We ran r²SCAN on LaMg₄Ag₅ (No. 123) and found that its formation energy is -0.2 eV atom⁻¹.
When LaYMn₄Ge₄ (No. 123) is calculated with r²SCAN, the electronic density of states at the Fermi level N(EF) is 0.48 per eV per atom.
We ran r2SCAN+U shifted to the HSE06 gap on TlCrWO₆ (No. 149) and found that its calculated absorption onset relative to the band gap is 0.14 eV, its direct optical absorption onset E_onset at 10 μm⁻¹ is 2.94 eV, its α at 589 nm (direct transitions only) is 0.00 per μm and its ideal solar cell efficiency for a 0.5 μm thick absorber with direct absorption only is 15.6 %.
We ran r2SCAN+U on MnTeO₄ (No. 13) and found that its minimum Te–O interatomic distance is 1.85 Å and its minimum Mn–O interatomic distance is 2.10 Å.
When Ba5Zn2(BO3)4F2 (C2/c) is calculated with r²SCAN, the average QTAIM atomic volume of Ba is 23.8 Å3, the average QTAIM atomic volume of Zn is 10.5 Å3, the average QTAIM atomic volume of B is 1.6 Å3, the average QTAIM atomic volume of O is 15.5 Å3 and the average QTAIM atomic volume of F is 14.7 Å3.
We ran r²SCAN on BaCuAlGe₂ (No. 119) and found that its reflectivity (450 nm) is 51 %, its reflectivity (550 nm) is 50 %, its reflectivity (633 nm) is 52 % and its reflectivity (650 nm) is 52 %.
We ran r2SCAN+rVV10 on CuHPO₃·2H₂O (No. 14) and found that its largest local spin moment inside an integration sphere is 0.73 Bohr magnetons and its energy of the most stable non-altermagnetic spin configuration with respect to the most stable altermagnetic one is -0.6 meV per magnetic atom.
We ran r2SCAN shifted to the HSE06 gap on Rb₂AsF₅ (No. 63) and found that its RI (long-wavelength limit) is 1.54, its electronic contribution to the dielectric constant is 2.37, its refractive index n (λ = 589 nm) is 1.55, its optical anisotropy Δn in the long-wavelength limit is 0.068, its Δn at 589 nm is 0.072 and its Vd is 55.
We ran r²SCAN on Ca₂Rh₂Al₃ (No. 12) and found that its electronic density of states at the Fermi level N(EF) is 0.41 per eV per atom.
When Pd3AuSn2 (P-3m1) is calculated with r²SCAN, the orbital-resolved DOS at EF for Pd 4d (eV⁻¹ per Pd atom) is 0.26, the orbital-resolved DOS at EF for Au 5d (eV⁻¹ per Au atom) is 0.093, the orbital-resolved DOS at EF for Sn 5s (eV⁻¹ per Sn atom) is 0.21 and the orbital-resolved DOS at EF for Sn 5p (eV⁻¹ per Sn atom) is 0.34.
When Sb-121 Moessbauer spectrometry of Cs₈Sb₂S (No. 71) is calculated with r2SCAN+rVV10, the isomer shift at Sb nuclei (InSb standard) is 0.89 mm/s, the Sb quadrupole coupling constant is 2.25 mm/s, the main component Vzz of the EFG tensor at Sb is -5.13 ×10²¹ V/m² and the antimony electric field gradient (EFG) asymmetry parameter is 0.89.
When Ca₃Mg₂V₃O₁₂ (No. 142) is calculated with r2SCAN+U, the minimum V–O interatomic distance is 1.71 Å, the minimum Mg–O interatomic distance is 2.06 Å and the minimum Ca–O interatomic distance is 2.37 Å.
When Sn-119 Moessbauer spectrometry of BaPbSn₂Te₄ (No. 10) is calculated with r2SCAN+rVV10, the average isomer shift relative to CaSnO₃ or SnO₂ is 3.71 mm/s.
When YbFeO₄ (No. 141) is calculated with r2SCAN+U, the magnetization M is 0.3 μ_B/atom.
We ran HSE06 on NaPt(SO₄)₂ (No. 12) and found that its calculated minimum direct band gap is 2.78 eV.
When CaYPd6 (P-6m2) is calculated with r²SCAN, the electronic density of states at the Fermi level N(EF) is 0.45 per eV per atom.
When HoPtSn (No. 189) is calculated with r²SCAN, the Drude plasma frequency is 3.02 eV, the rms electron group velocity at EF is 5.09 ×10⁵ m/s, the ρ0 × λ is 28.5 ×10⁻¹⁶ Ω m², the minimum unscreened plasma frequency is 2.35 eV, the largest intraband plasma frequency is 4.04 eV and the ρλ product along the best axis is 15.6 ×10⁻¹⁶ Ω m².
When TiCuZn (No. 189) is calculated with r²SCAN, the width of the hyperbolic frequency range is 0.00 eV and the mean imaginary part of the interband dielectric function from 800 to 2500 nm is 41.
We ran HSE06 on K₂BaCd₂Te₄ (No. 12) and found that its calculated band gap Eg is 1.9 eV.
When BaPt4Si12 (Im-3) is calculated with r²SCAN, the density of states at the Fermi energy including spin-orbit interaction is 0.48 per eV per atom.
We ran r²SCAN on SrNiP (No. 194) and found that its Re(ε) at 633 nm is -0.38 and its Im(ε) at 633 nm is 6.7.
We ran r2SCAN+rVV10 on C4H8Br4STe (P-1) and found that its main component Vzz of the EFG tensor at Te is 7.65 ×10²¹ V/m², its tellurium electric field gradient (EFG) asymmetry parameter is 0.84, its main component Vzz of the EFG tensor at S is -15.1 ×10²¹ V/m², its sulfur electric field gradient (EFG) asymmetry parameter is 0.90, its magnitude of the S quadrupole coupling constant is 25.3 MHz and its highest nuclear quadrupole resonance frequency of sulfur is 14.3 MHz.
We ran r²SCAN on MgHf2Pd2 (P4/mbm) and found that its minimum Hf–Pd interatomic distance is 2.74 Å and its minimum Mg–Pd interatomic distance is 2.98 Å.
We ran r2SCAN+rVV10 on Cs₂ReBrCl₅ (No. 107) and found that its magnitude of the Re spin magnetic moment with spin-orbit coupling is 1.79 Bohr magnetons.